crystal; symmetry; functional; calculated smallest direct gap [eV]
KLi3GeO4; P-1; PBE+D3; 3.711